Relaxed structures from a DFT study of Ir(CH2CHCH2)(CO)3 adsorbed on Ir(211) precovered with 7.7 O per nm²

They can include metastable forms and reference structures, such as a clean host or a free molecule. Learned potentials proposed many of the starting structures, and made any amorphous part.

A slab (C6H5Ir121O17), relaxed in rev-vdW-DF2 with the first 60 atoms held:
149
Lattice="13.643 0 0 -2.7286 13.3674 0 0 0 27.5" pbc="T T F"
Ir 6.822 0 6
Ir -0.273 1.337 6
Ir 6.276 2.674 6
Ir -0.819 4.01 6
Ir 5.73 5.347 6
Ir -1.364 6.684 6
Ir 5.184 8.02 6
Ir -1.91 9.357 6
Ir 4.639 10.694 6
Ir -2.456 12.031 6
Ir 2.183 0.446 6.788
Ir 8.732 1.782 6.788
Ir 1.637 3.119 6.788
Ir 8.186 4.456 6.788
Ir 1.091 5.792 6.788
Ir 7.64 7.129 6.788
Ir 0.546 8.466 6.788
Ir 7.094 9.803 6.788
Ir 0 11.139 6.788
Ir 6.549 12.476 6.788
Ir 11.187 0.891 7.575
Ir 4.093 2.228 7.575
Ir 10.642 3.565 7.575
Ir 3.547 4.901 7.575
Ir 10.096 6.238 7.575
Ir 3.002 7.575 7.575
Ir 9.55 8.912 7.575
Ir 2.456 10.248 7.575
Ir 9.004 11.585 7.575
Ir 1.91 12.922 7.575
Ir 0 0 8.363
Ir 6.549 1.337 8.363
Ir -0.546 2.674 8.363
Ir 6.003 4.01 8.363
Ir -1.091 5.347 8.363
Ir 5.457 6.684 8.363
Ir -1.637 8.02 8.363
Ir 4.912 9.357 8.363
Ir -2.183 10.694 8.363
Ir 4.366 12.031 8.363
Ir 9.004 0.446 9.151
Ir 1.91 1.782 9.151
Ir 8.459 3.119 9.151
Ir 1.364 4.456 9.151
Ir 7.913 5.792 9.151
Ir 0.819 7.129 9.151
Ir 7.367 8.466 9.151
Ir 0.273 9.803 9.151
Ir 6.822 11.139 9.151
Ir -0.273 12.476 9.151
Ir 4.366 0.891 9.938
Ir 10.914 2.228 9.938
Ir 3.82 3.565 9.938
Ir 10.369 4.901 9.938
Ir 3.274 6.238 9.938
Ir 9.823 7.575 9.938
Ir 2.729 8.912 9.938
Ir 9.277 10.248 9.938
Ir 2.183 11.585 9.938
Ir 8.732 12.922 9.938
Ir 13.358 1.336 10.707
Ir 6.246 2.68 10.702
Ir 12.809 4.003 10.716
Ir 5.706 5.336 10.699
Ir 12.26 6.665 10.713
Ir 5.167 8.025 10.713
Ir 11.711 9.36 10.7
Ir 4.624 10.69 10.721
Ir 11.174 12.036 10.716
Ir 4.075 13.355 10.699
Ir 7.097 9.811 11.441
Ir 2.162 0.44 11.508
Ir 8.708 1.785 11.491
Ir 1.626 3.111 11.512
Ir 8.164 4.434 11.465
Ir 1.078 5.797 11.473
Ir 7.615 7.113 11.493
Ir 0.518 8.458 11.48
Ir -0.024 11.128 11.519
Ir 6.54 12.474 11.504
Ir 11.2 0.896 12.286
Ir 4.071 2.219 12.297
Ir 10.648 3.576 12.267
Ir 3.533 4.884 12.297
Ir 10.086 6.228 12.298
Ir 2.999 7.583 12.282
Ir 9.547 8.903 12.276
Ir 2.471 10.254 12.279
Ir 9.008 11.581 12.318
Ir 1.899 12.916 12.285
Ir 6.501 1.332 13.031
Ir 13.632 0.007 13.067
Ir 13.073 2.645 13.085
Ir 5.431 6.672 13.055
Ir 11.963 8.031 13.061
Ir -2.178 10.676 13.075
Ir 4.311 12.034 13.112
Ir 5.973 4.008 13.152
Ir 12.526 5.336 13.159
Ir 4.868 9.314 13.182
Ir 1.377 4.455 13.8
Ir 7.905 5.819 13.801
Ir 7.374 8.422 13.797
Ir 0.241 9.753 13.809
Ir 9.027 0.509 13.858
Ir 8.354 3.101 13.895
Ir 0.766 7.12 13.877
Ir 6.897 11.113 13.88
Ir 1.843 1.769 14.003
Ir -0.281 12.406 13.952
Ir 10.893 2.253 14.529
Ir 9.324 10.24 14.589
Ir 4.47 0.908 14.651
Ir 3.792 3.575 14.658
Ir 10.398 4.982 14.683
Ir 3.371 6.218 14.67
Ir 9.849 7.563 14.68
Ir 2.721 8.89 14.665
Ir 2.235 11.61 14.651
Ir 8.748 12.906 14.683
O 5.446 12.273 14.784
O 7.049 4.349 14.896
O 0.007 5.469 14.894
O 6.033 9.508 14.867
O 8.902 1.854 15.387
O 0.703 8.543 15.357
O 11.196 3.622 15.843
Ir -2.337 13.133 15.759
O 4.527 2.337 15.946
O 3.489 7.631 15.948
O 2.997 10.375 15.894
C -0.446 12.122 15.892
O 2.445 13.042 15.948
C 1.484 1.588 15.981
O 3.842 4.939 16.032
O 9.942 9.108 15.951
O 10.35 6.329 16.067
C 11.272 0.458 16.717
C 8.092 12.479 16.727
H 10.491 1.222 16.808
H 12.793 1.962 16.774
O 0.084 11.633 16.822
H 7.014 12.306 16.773
C 12.649 0.907 17.028
O 1.698 2.191 16.966
H 8.694 11.678 17.157
C 11.144 12.128 17.32
H 12.932 0.763 18.081
O 11.034 11.471 18.258

A slab (C6H5Ir121O17), relaxed in rev-vdW-DF2 with the first 60 atoms held:
149
Lattice="13.643 0 0 -2.7286 13.3674 0 0 0 27.5" pbc="T T F"
Ir 6.822 0 6
Ir -0.273 1.337 6
Ir 6.276 2.674 6
Ir -0.819 4.01 6
Ir 5.73 5.347 6
Ir -1.364 6.684 6
Ir 5.184 8.02 6
Ir -1.91 9.357 6
Ir 4.639 10.694 6
Ir -2.456 12.031 6
Ir 2.183 0.446 6.788
Ir 8.732 1.782 6.788
Ir 1.637 3.119 6.788
Ir 8.186 4.456 6.788
Ir 1.091 5.792 6.788
Ir 7.64 7.129 6.788
Ir 0.546 8.466 6.788
Ir 7.094 9.803 6.788
Ir 0 11.139 6.788
Ir 6.549 12.476 6.788
Ir 11.187 0.891 7.575
Ir 4.093 2.228 7.575
Ir 10.642 3.565 7.575
Ir 3.547 4.901 7.575
Ir 10.096 6.238 7.575
Ir 3.002 7.575 7.575
Ir 9.55 8.912 7.575
Ir 2.456 10.248 7.575
Ir 9.004 11.585 7.575
Ir 1.91 12.922 7.575
Ir 0 0 8.363
Ir 6.549 1.337 8.363
Ir -0.546 2.674 8.363
Ir 6.003 4.01 8.363
Ir -1.091 5.347 8.363
Ir 5.457 6.684 8.363
Ir -1.637 8.02 8.363
Ir 4.912 9.357 8.363
Ir -2.183 10.694 8.363
Ir 4.366 12.031 8.363
Ir 9.004 0.446 9.151
Ir 1.91 1.782 9.151
Ir 8.459 3.119 9.151
Ir 1.364 4.456 9.151
Ir 7.913 5.792 9.151
Ir 0.819 7.129 9.151
Ir 7.367 8.466 9.151
Ir 0.273 9.803 9.151
Ir 6.822 11.139 9.151
Ir -0.273 12.476 9.151
Ir 4.366 0.891 9.938
Ir 10.914 2.228 9.938
Ir 3.82 3.565 9.938
Ir 10.369 4.901 9.938
Ir 3.274 6.238 9.938
Ir 9.823 7.575 9.938
Ir 2.729 8.912 9.938
Ir 9.277 10.248 9.938
Ir 2.183 11.585 9.938
Ir 8.732 12.922 9.938
Ir 13.36 1.33 10.7
Ir 6.252 2.669 10.684
Ir 12.805 4.011 10.718
Ir 5.701 5.352 10.71
Ir 12.262 6.664 10.726
Ir 5.165 8.01 10.715
Ir 11.718 9.368 10.711
Ir 4.617 10.694 10.712
Ir 11.171 12.026 10.722
Ir 4.079 13.361 10.702
Ir 2.165 0.432 11.505
Ir 8.707 1.783 11.502
Ir 1.622 3.107 11.529
Ir 8.147 4.451 11.481
Ir 1.086 5.798 11.452
Ir 7.621 7.125 11.504
Ir 0.525 8.46 11.483
Ir 7.083 9.796 11.488
Ir -0.006 11.138 11.503
Ir 6.533 12.458 11.48
Ir 11.188 0.895 12.294
Ir 4.069 2.213 12.289
Ir 10.656 3.565 12.269
Ir 3.527 4.895 12.301
Ir 10.089 6.225 12.284
Ir 2.989 7.573 12.29
Ir 9.552 8.908 12.268
Ir 2.456 10.262 12.276
Ir 9.034 11.587 12.305
Ir 1.908 12.924 12.292
Ir 5.958 3.98 13.05
Ir 13.636 0.014 13.059
Ir 6.533 1.374 13.063
Ir 13.096 2.644 13.057
Ir 5.42 6.676 13.149
Ir 11.968 8.025 13.059
Ir 4.863 9.353 13.065
Ir -2.178 10.671 13.11
Ir 4.331 12.027 13.12
Ir 12.507 5.334 13.197
Ir 9.024 0.513 13.806
Ir 8.372 3.105 13.831
Ir 1.36 4.471 13.789
Ir 0.238 9.764 13.819
Ir 7.886 5.772 13.871
Ir 0.775 7.1 13.88
Ir 7.324 8.475 13.914
Ir 6.857 11.106 13.857
Ir -0.264 12.404 13.942
Ir 1.85 1.768 14.016
Ir 10.868 2.227 14.55
Ir 9.284 10.261 14.572
Ir 4.487 0.931 14.652
Ir 3.854 3.576 14.655
Ir 10.354 4.935 14.67
Ir 3.293 6.219 14.673
Ir 10.001 7.591 14.695
Ir 2.817 8.93 14.654
Ir 2.252 11.597 14.654
Ir 8.727 12.953 14.666
O 5.466 12.328 14.81
O -0.019 5.47 14.918
O 6.512 6.891 14.883
O 8.353 4.426 15.349
O 0.699 8.554 15.326
O 7.325 9.853 15.408
Ir -2.338 13.148 15.741
O 11.2 3.557 15.838
O 3.478 7.631 15.947
O 10.127 9.146 15.882
O 3.001 10.389 15.927
C -0.45 12.171 15.9
O 2.447 13.046 15.937
C 1.515 1.618 15.982
O 4.57 2.348 15.959
O 3.819 4.939 16.021
O 10.528 6.349 16.027
C 11.277 0.531 16.675
H 6.96 12.43 16.727
C 8.044 12.568 16.694
H 10.517 1.324 16.768
H 12.842 1.987 16.79
O 0.086 11.703 16.836
C 12.664 0.932 17.017
O 1.732 2.195 16.98
H 8.611 11.757 17.15
C 11.076 12.074 17.247
H 12.925 0.754 18.07
O 10.937 11.386 18.158

A slab (C6H5Ir121O17), relaxed in rev-vdW-DF2 with the first 60 atoms held:
149
Lattice="13.643 0 0 -2.7286 13.3674 0 0 0 27.5" pbc="T T F"
Ir 6.822 0 6
Ir -0.273 1.337 6
Ir 6.276 2.674 6
Ir -0.819 4.01 6
Ir 5.73 5.347 6
Ir -1.364 6.684 6
Ir 5.184 8.02 6
Ir -1.91 9.357 6
Ir 4.639 10.694 6
Ir -2.456 12.031 6
Ir 2.183 0.446 6.788
Ir 8.732 1.782 6.788
Ir 1.637 3.119 6.788
Ir 8.186 4.456 6.788
Ir 1.091 5.792 6.788
Ir 7.64 7.129 6.788
Ir 0.546 8.466 6.788
Ir 7.094 9.803 6.788
Ir 0 11.139 6.788
Ir 6.549 12.476 6.788
Ir 11.187 0.891 7.575
Ir 4.093 2.228 7.575
Ir 10.642 3.565 7.575
Ir 3.547 4.901 7.575
Ir 10.096 6.238 7.575
Ir 3.002 7.575 7.575
Ir 9.55 8.912 7.575
Ir 2.456 10.248 7.575
Ir 9.004 11.585 7.575
Ir 1.91 12.922 7.575
Ir 0 0 8.363
Ir 6.549 1.337 8.363
Ir -0.546 2.674 8.363
Ir 6.003 4.01 8.363
Ir -1.091 5.347 8.363
Ir 5.457 6.684 8.363
Ir -1.637 8.02 8.363
Ir 4.912 9.357 8.363
Ir -2.183 10.694 8.363
Ir 4.366 12.031 8.363
Ir 9.004 0.446 9.151
Ir 1.91 1.782 9.151
Ir 8.459 3.119 9.151
Ir 1.364 4.456 9.151
Ir 7.913 5.792 9.151
Ir 0.819 7.129 9.151
Ir 7.367 8.466 9.151
Ir 0.273 9.803 9.151
Ir 6.822 11.139 9.151
Ir -0.273 12.476 9.151
Ir 4.366 0.891 9.938
Ir 10.914 2.228 9.938
Ir 3.82 3.565 9.938
Ir 10.369 4.901 9.938
Ir 3.274 6.238 9.938
Ir 9.823 7.575 9.938
Ir 2.729 8.912 9.938
Ir 9.277 10.248 9.938
Ir 2.183 11.585 9.938
Ir 8.732 12.922 9.938
Ir 13.36 1.337 10.707
Ir 6.246 2.68 10.701
Ir 12.81 4.005 10.718
Ir 5.706 5.343 10.716
Ir 12.259 6.666 10.719
Ir 5.169 8.009 10.71
Ir 11.716 9.361 10.7
Ir 4.622 10.692 10.704
Ir 11.169 12.032 10.717
Ir 4.076 13.356 10.698
Ir 2.163 0.439 11.507
Ir 8.713 1.782 11.491
Ir 1.626 3.112 11.516
Ir 8.164 4.44 11.485
Ir 1.077 5.794 11.464
Ir 7.627 7.119 11.459
Ir 0.527 8.459 11.483
Ir 7.081 9.81 11.479
Ir -0.023 11.132 11.513
Ir 6.529 12.482 11.483
Ir 11.201 0.891 12.282
Ir 4.069 2.217 12.296
Ir 10.651 3.576 12.27
Ir 3.535 4.89 12.306
Ir 10.072 6.231 12.31
Ir 2.992 7.578 12.286
Ir 9.547 8.916 12.268
Ir 2.461 10.258 12.273
Ir 9.027 11.583 12.312
Ir 1.907 12.917 12.286
Ir 6.508 1.322 13.032
Ir 13.631 0.009 13.066
Ir 13.069 2.639 13.085
Ir 5.95 3.979 13.131
Ir 5.404 6.698 13.143
Ir 11.966 8.032 13.056
Ir 4.889 9.352 13.075
Ir -2.162 10.674 13.087
Ir 4.335 12.024 13.118
Ir 12.53 5.343 13.155
Ir 9.017 0.479 13.85
Ir 1.359 4.461 13.792
Ir 7.352 8.499 13.807
Ir 0.248 9.756 13.821
Ir 6.895 11.083 13.826
Ir 8.387 3.082 13.89
Ir 7.93 5.795 13.879
Ir 0.782 7.111 13.884
Ir -0.26 12.402 13.949
Ir 1.837 1.762 14.011
Ir 10.889 2.235 14.53
Ir 9.265 10.234 14.582
Ir 4.471 0.917 14.652
Ir 3.774 3.567 14.66
Ir 10.402 5.007 14.687
Ir 3.282 6.222 14.679
Ir 9.938 7.588 14.683
Ir 2.826 8.932 14.651
Ir 2.258 11.592 14.652
Ir 8.744 12.908 14.684
O 6.557 6.99 14.848
O 5.502 12.186 14.808
O 7.04 4.23 14.859
O -0.014 5.47 14.904
O 0.704 8.553 15.336
O 8.906 1.828 15.388
Ir -2.332 13.109 15.745
O 11.201 3.629 15.821
O 4.532 2.344 15.948
O 3.496 7.636 15.947
O 9.956 9.141 15.944
O 3.025 10.391 15.922
C -0.432 12.138 15.899
O 2.451 13.043 15.935
C 1.489 1.58 15.983
O 3.754 4.93 16.032
O 10.363 6.336 16.089
C 11.283 0.445 16.72
C 8.089 12.472 16.726
H 10.51 1.217 16.817
H 12.814 1.937 16.781
O 0.104 11.665 16.833
H 7.008 12.31 16.768
C 12.665 0.88 17.027
O 1.702 2.167 16.977
H 8.682 11.663 17.153
C 11.122 12.062 17.275
H 12.957 0.728 18.076
O 11.001 11.384 18.197

A slab (C6H5Ir121O17), relaxed in rev-vdW-DF2 with the first 60 atoms held:
149
Lattice="13.643 0 0 -2.7286 13.3674 0 0 0 27.5" pbc="T T F"
Ir 6.822 0 6
Ir -0.273 1.337 6
Ir 6.276 2.674 6
Ir -0.819 4.01 6
Ir 5.73 5.347 6
Ir -1.364 6.684 6
Ir 5.184 8.02 6
Ir -1.91 9.357 6
Ir 4.639 10.694 6
Ir -2.456 12.031 6
Ir 2.183 0.446 6.788
Ir 8.732 1.782 6.788
Ir 1.637 3.119 6.788
Ir 8.186 4.456 6.788
Ir 1.091 5.792 6.788
Ir 7.64 7.129 6.788
Ir 0.546 8.466 6.788
Ir 7.094 9.803 6.788
Ir 0 11.139 6.788
Ir 6.549 12.476 6.788
Ir 11.187 0.891 7.575
Ir 4.093 2.228 7.575
Ir 10.642 3.565 7.575
Ir 3.547 4.901 7.575
Ir 10.096 6.238 7.575
Ir 3.002 7.575 7.575
Ir 9.55 8.912 7.575
Ir 2.456 10.248 7.575
Ir 9.004 11.585 7.575
Ir 1.91 12.922 7.575
Ir 0 0 8.363
Ir 6.549 1.337 8.363
Ir -0.546 2.674 8.363
Ir 6.003 4.01 8.363
Ir -1.091 5.347 8.363
Ir 5.457 6.684 8.363
Ir -1.637 8.02 8.363
Ir 4.912 9.357 8.363
Ir -2.183 10.694 8.363
Ir 4.366 12.031 8.363
Ir 9.004 0.446 9.151
Ir 1.91 1.782 9.151
Ir 8.459 3.119 9.151
Ir 1.364 4.456 9.151
Ir 7.913 5.792 9.151
Ir 0.819 7.129 9.151
Ir 7.367 8.466 9.151
Ir 0.273 9.803 9.151
Ir 6.822 11.139 9.151
Ir -0.273 12.476 9.151
Ir 4.366 0.891 9.938
Ir 10.914 2.228 9.938
Ir 3.82 3.565 9.938
Ir 10.369 4.901 9.938
Ir 3.274 6.238 9.938
Ir 9.823 7.575 9.938
Ir 2.729 8.912 9.938
Ir 9.277 10.248 9.938
Ir 2.183 11.585 9.938
Ir 8.732 12.922 9.938
Ir 13.363 1.337 10.686
Ir 6.283 2.665 10.702
Ir 12.801 3.998 10.728
Ir 5.709 5.351 10.719
Ir 12.256 6.673 10.708
Ir 5.175 8.021 10.732
Ir 11.708 9.357 10.708
Ir 4.617 10.695 10.741
Ir 11.18 12.039 10.719
Ir 4.083 13.364 10.698
Ir 7.095 9.797 11.431
Ir 2.146 0.434 11.534
Ir 8.714 1.792 11.476
Ir 1.608 3.132 11.49
Ir 8.18 4.455 11.456
Ir 1.065 5.794 11.524
Ir 7.649 7.127 11.46
Ir 0.512 8.441 11.492
Ir -0.031 11.136 11.528
Ir 6.538 12.469 11.465
Ir 4.119 2.208 12.247
Ir 3.024 7.581 12.243
Ir 11.152 0.885 12.286
Ir 10.646 3.555 12.287
Ir 3.566 4.941 12.27
Ir 10.077 6.226 12.288
Ir 9.516 8.894 12.309
Ir 2.467 10.251 12.28
Ir 8.997 11.59 12.298
Ir 1.909 12.937 12.305
Ir 13.031 2.697 13.117
Ir 5.982 3.973 13.066
Ir 12.511 5.321 13.089
Ir 11.965 8.019 13.061
Ir 11.43 10.688 13.069
Ir 10.865 13.297 13.117
Ir 6.531 1.385 13.186
Ir 5.42 6.647 13.178
Ir 4.862 9.389 13.183
Ir 4.33 12.016 13.172
Ir 9.037 0.462 13.779
Ir 8.443 3.149 13.818
Ir 0.236 9.757 13.801
Ir 6.84 11.105 13.759
Ir 1.981 1.807 13.881
Ir 1.289 4.472 13.928
Ir 7.901 5.775 13.869
Ir 0.647 7.117 13.934
Ir 7.363 8.438 13.884
Ir -0.327 12.438 13.971
O 0.112 1.398 14.518
Ir 3.84 3.554 14.512
O 7.247 0.097 14.629
Ir 4.303 0.926 14.616
Ir 3.264 6.161 14.618
Ir 2.654 8.942 14.594
Ir 2.126 11.504 14.574
Ir 10.846 2.184 14.669
Ir 10.454 4.929 14.658
Ir 9.943 7.634 14.68
Ir 9.359 10.22 14.664
Ir 8.608 12.892 14.68
O 6.514 6.867 14.893
O 6.011 9.634 14.889
O 8.283 4.42 15.342
O 1.965 3.189 15.398
O 1.31 5.859 15.383
O 0.696 8.571 15.378
O 3.549 7.686 15.737
O 11.115 3.599 15.923
C -0.962 12.491 15.857
O 10.607 6.369 15.958
O 9.17 11.614 15.994
O 11.237 0.878 16.057
O 9.915 9.002 16.051
H 5.871 3.87 16.216
C 4.924 3.326 16.328
H 6.122 1.509 16.433
C 5.082 1.861 16.501
C 2.64 11.534 16.469
O -1.933 12.539 16.517
Ir 0.968 12.752 16.717
H 4.263 3.795 17.071
O 3.453 11.237 17.268
C 4.287 1.211 17.573
H 3.385 1.778 17.851
C 0.428 12.092 18.393
H 4.875 0.963 18.47
O 0.122 11.697 19.431

A slab (C6H5Ir121O17), relaxed in rev-vdW-DF2 with the first 60 atoms held:
149
Lattice="13.643 0 0 -2.7286 13.3674 0 0 0 27.5" pbc="T T F"
Ir 6.822 0 6
Ir -0.273 1.337 6
Ir 6.276 2.674 6
Ir -0.819 4.01 6
Ir 5.73 5.347 6
Ir -1.364 6.684 6
Ir 5.184 8.02 6
Ir -1.91 9.357 6
Ir 4.639 10.694 6
Ir -2.456 12.031 6
Ir 2.183 0.446 6.788
Ir 8.732 1.782 6.788
Ir 1.637 3.119 6.788
Ir 8.186 4.456 6.788
Ir 1.091 5.792 6.788
Ir 7.64 7.129 6.788
Ir 0.546 8.466 6.788
Ir 7.094 9.803 6.788
Ir 0 11.139 6.788
Ir 6.549 12.476 6.788
Ir 11.187 0.891 7.575
Ir 4.093 2.228 7.575
Ir 10.642 3.565 7.575
Ir 3.547 4.901 7.575
Ir 10.096 6.238 7.575
Ir 3.002 7.575 7.575
Ir 9.55 8.912 7.575
Ir 2.456 10.248 7.575
Ir 9.004 11.585 7.575
Ir 1.91 12.922 7.575
Ir 0 0 8.363
Ir 6.549 1.337 8.363
Ir -0.546 2.674 8.363
Ir 6.003 4.01 8.363
Ir -1.091 5.347 8.363
Ir 5.457 6.684 8.363
Ir -1.637 8.02 8.363
Ir 4.912 9.357 8.363
Ir -2.183 10.694 8.363
Ir 4.366 12.031 8.363
Ir 9.004 0.446 9.151
Ir 1.91 1.782 9.151
Ir 8.459 3.119 9.151
Ir 1.364 4.456 9.151
Ir 7.913 5.792 9.151
Ir 0.819 7.129 9.151
Ir 7.367 8.466 9.151
Ir 0.273 9.803 9.151
Ir 6.822 11.139 9.151
Ir -0.273 12.476 9.151
Ir 4.366 0.891 9.938
Ir 10.914 2.228 9.938
Ir 3.82 3.565 9.938
Ir 10.369 4.901 9.938
Ir 3.274 6.238 9.938
Ir 9.823 7.575 9.938
Ir 2.729 8.912 9.938
Ir 9.277 10.248 9.938
Ir 2.183 11.585 9.938
Ir 8.732 12.922 9.938
Ir 13.347 1.323 10.703
Ir 6.255 2.668 10.697
Ir 12.796 4.01 10.707
Ir 5.702 5.348 10.713
Ir 12.256 6.672 10.71
Ir 5.159 8.007 10.707
Ir 11.711 9.352 10.7
Ir 4.612 10.696 10.71
Ir 11.166 12.033 10.716
Ir 4.071 13.356 10.71
Ir 1.076 5.79 11.433
Ir 7.629 7.125 11.448
Ir 6.536 12.472 11.44
Ir 2.174 0.43 11.476
Ir 8.713 1.771 11.49
Ir 1.614 3.119 11.486
Ir 8.149 4.454 11.48
Ir 0.523 8.466 11.521
Ir 7.069 9.798 11.495
Ir -0.03 11.141 11.497
Ir 11.178 0.889 12.299
Ir 4.094 2.217 12.304
Ir 10.655 3.569 12.299
Ir 3.554 4.9 12.303
Ir 10.095 6.228 12.299
Ir 2.998 7.572 12.297
Ir 9.539 8.911 12.293
Ir 2.464 10.263 12.322
Ir 9.007 11.587 12.306
Ir 1.913 12.912 12.296
Ir 6.543 1.361 13.086
Ir 13.087 2.675 13.061
Ir 6.007 3.98 13.086
Ir 11.986 8.025 13.074
Ir 4.901 9.352 13.065
Ir 11.448 10.669 13.059
Ir 10.877 13.351 13.115
Ir 12.521 5.336 13.163
Ir 5.43 6.668 13.17
Ir 4.359 12.035 13.158
Ir 8.991 0.469 13.81
Ir 1.905 1.838 13.794
Ir 8.455 3.118 13.771
Ir 1.36 4.416 13.816
Ir 7.903 5.757 13.809
Ir 0.811 7.109 13.802
Ir 7.356 8.501 13.822
Ir 0.23 9.748 13.8
Ir 6.841 11.097 13.82
Ir -0.277 12.37 14.061
Ir 2.758 8.828 14.642
Ir 2.223 11.671 14.624
Ir 4.432 0.88 14.671
Ir 10.916 2.196 14.661
Ir 3.825 3.578 14.671
Ir 10.303 4.918 14.67
Ir 3.265 6.239 14.682
Ir 9.91 7.583 14.668
Ir 9.304 10.219 14.665
Ir 8.729 12.945 14.663
O 1.044 0.34 14.811
O 0.03 5.558 14.881
O 6.607 6.929 14.873
O 5.514 12.255 14.872
O 2.898 10.337 15.845
O 10.976 3.631 15.947
O -0.375 10.163 15.85
C -0.248 11.406 15.856
O 11.484 0.952 16.033
O 4.439 2.293 15.979
O 3.831 4.946 16.016
O 10.349 6.286 16.033
O 9.943 8.994 16.004
O 9.423 11.662 15.953
O 3.191 7.607 16.066
O 2.057 12.968 16.193
H 1.643 1.499 16.718
H -2.304 12.701 16.897
C 1.753 0.89 17.613
Ir 0.445 12.417 17.553
C -1.678 13.045 17.727
C 1.273 10.77 18.07
H 2.072 1.425 18.51
O 1.631 9.794 18.546
H -1.8 11.144 18.753
C -1.35 12.138 18.783
C 4.14 0.062 18.922
O 4.754 0.643 19.69
H -1.147 12.524 19.784

A slab (C6H5Ir121O17), relaxed in rev-vdW-DF2 with the first 60 atoms held:
149
Lattice="13.643 0 0 -2.7286 13.3674 0 0 0 27.5" pbc="T T F"
Ir 6.822 0 6
Ir -0.273 1.337 6
Ir 6.276 2.674 6
Ir -0.819 4.01 6
Ir 5.73 5.347 6
Ir -1.364 6.684 6
Ir 5.184 8.02 6
Ir -1.91 9.357 6
Ir 4.639 10.694 6
Ir -2.456 12.031 6
Ir 2.183 0.446 6.788
Ir 8.732 1.782 6.788
Ir 1.637 3.119 6.788
Ir 8.186 4.456 6.788
Ir 1.091 5.792 6.788
Ir 7.64 7.129 6.788
Ir 0.546 8.466 6.788
Ir 7.094 9.803 6.788
Ir 0 11.139 6.788
Ir 6.549 12.476 6.788
Ir 11.187 0.891 7.575
Ir 4.093 2.228 7.575
Ir 10.642 3.565 7.575
Ir 3.547 4.901 7.575
Ir 10.096 6.238 7.575
Ir 3.002 7.575 7.575
Ir 9.55 8.912 7.575
Ir 2.456 10.248 7.575
Ir 9.004 11.585 7.575
Ir 1.91 12.922 7.575
Ir 0 0 8.363
Ir 6.549 1.337 8.363
Ir -0.546 2.674 8.363
Ir 6.003 4.01 8.363
Ir -1.091 5.347 8.363
Ir 5.457 6.684 8.363
Ir -1.637 8.02 8.363
Ir 4.912 9.357 8.363
Ir -2.183 10.694 8.363
Ir 4.366 12.031 8.363
Ir 9.004 0.446 9.151
Ir 1.91 1.782 9.151
Ir 8.459 3.119 9.151
Ir 1.364 4.456 9.151
Ir 7.913 5.792 9.151
Ir 0.819 7.129 9.151
Ir 7.367 8.466 9.151
Ir 0.273 9.803 9.151
Ir 6.822 11.139 9.151
Ir -0.273 12.476 9.151
Ir 4.366 0.891 9.938
Ir 10.914 2.228 9.938
Ir 3.82 3.565 9.938
Ir 10.369 4.901 9.938
Ir 3.274 6.238 9.938
Ir 9.823 7.575 9.938
Ir 2.729 8.912 9.938
Ir 9.277 10.248 9.938
Ir 2.183 11.585 9.938
Ir 8.732 12.922 9.938
Ir 13.355 1.339 10.713
Ir 6.259 2.67 10.685
Ir 12.805 4.007 10.719
Ir 5.703 5.353 10.72
Ir 12.259 6.678 10.705
Ir 5.169 8.014 10.735
Ir 11.713 9.348 10.695
Ir 4.622 10.682 10.715
Ir 11.174 12.038 10.727
Ir 4.073 13.363 10.693
Ir 2.163 0.455 11.513
Ir 8.701 1.784 11.49
Ir 1.626 3.136 11.496
Ir 8.157 4.435 11.511
Ir 1.069 5.807 11.477
Ir 7.642 7.121 11.453
Ir 0.519 8.449 11.496
Ir 7.092 9.803 11.452
Ir -0.027 11.127 11.511
Ir 6.526 12.479 11.503
Ir 11.224 0.88 12.299
Ir 4.078 2.226 12.284
Ir 10.646 3.559 12.264
Ir 3.543 4.901 12.284
Ir 10.079 6.221 12.287
Ir 3.021 7.583 12.286
Ir 9.534 8.907 12.287
Ir 2.458 10.256 12.282
Ir 9.007 11.596 12.316
Ir 1.881 12.924 12.299
Ir 6.525 1.332 13.05
Ir 13.079 2.667 13.076
Ir 5.98 3.969 13.056
Ir 12.511 5.347 13.094
Ir 11.964 8.023 13.071
Ir 11.456 10.683 13.066
Ir 4.351 12.058 13.056
Ir -2.707 13.362 13.131
Ir 5.381 6.64 13.182
Ir 4.84 9.379 13.176
Ir 9.017 0.437 13.808
Ir 1.3 4.493 13.782
Ir 7.88 5.795 13.842
Ir 7.35 8.415 13.842
Ir 0.254 9.787 13.802
Ir 6.838 11.181 13.81
Ir 8.361 3.067 13.909
Ir 0.689 7.105 13.92
Ir 1.869 1.854 13.959
Ir -0.23 12.487 13.964
Ir 10.916 2.203 14.561
Ir 9.266 10.209 14.59
Ir 4.502 0.94 14.654
Ir 3.948 3.553 14.663
Ir 10.544 4.986 14.695
Ir 3.248 6.194 14.674
Ir 9.868 7.609 14.683
Ir 2.708 8.957 14.673
Ir 2.293 11.638 14.664
Ir 8.71 12.908 14.67
O 6.018 9.67 14.843
O 6.482 6.868 14.883
O 8.44 4.52 15.299
O 8.934 1.733 15.359
O 1.247 5.751 15.357
O 0.683 8.581 15.352
Ir -2.423 11.882 15.475
C 1.18 2.081 15.676
O 11.271 3.572 15.839
O 3.535 7.686 15.866
O 4.561 2.302 16.009
O 4.019 4.946 15.962
O 10.581 6.425 16
O 2.911 10.405 15.977
C -0.659 12.72 16.002
O 2.474 13.056 15.953
O 9.555 9.003 16.052
C -1.881 10.469 16.579
O 0.749 2.264 16.73
C 7.888 12.802 16.688
H 9.722 0.055 16.757
C 11.892 0.039 16.853
H 11.957 1.13 16.906
H 7.758 11.761 16.998
O -0.114 13.069 16.982
O -1.501 9.645 17.282
C 10.335 12.658 17.307
H -2.548 13.273 17.799
H 10.062 11.792 17.923
